Simulation summary

HSE06+D3(BJ) gives an S vacancy with added Cl near the interface of amorphous HfO2 on monolayer WS2 (defect depth 1.5 Å from interface 1, host monolayer WS2) (remark: one site in one model; includes a wider rearrangement of the stack; its depth differs with its charge; this method missed its lab check) an energy separation from the monolayer WS2 VBM up to the (+1/-1) transition level of 1.50 eV, an energy separation from the monolayer WS2 VBM up to the (-1/-2) transition level of 1.52 eV and an energy separation from the monolayer WS2 VBM up to the (-2/-3) transition level of 2.07 eV.